Simulation summary

Calculations on an O atom (bonded to 4 Zn; 3.35 Å from the defect) at an O vacancy holding one H (charge +1; as H on metal; the missing O was bonded to 3 In and 1 Zn; nearest metals In at 2.0 Å, In at 2.1 Å, Zn at 2.5 Å, In at 2.6 Å and Zn at 3.2 Å) in a-In–Ga–Zn–O with cation ratio In:Ga:Zn = 2:1:3 with HSE06 on r2SCAN geometries (remark: such values missed their lab check; a learned potential made the glass) yield a quadrupole coupling C_Q of ¹⁷O of 1.66 MHz.
With CCSD(T)//PBE0-D3(BJ), we obtain for the gas-phase reaction CrCp2 + NH3 → CrCp(NH2) + CpH (remark: not checked against measurements; a ground state's spin is unsure; the program warned about an electronic state; the products need a change of spin; the barrier from the reactants' complex may be much higher) an activation enthalpy at 298 K (one step, from separated reactants) of 176.8 kJ/mol.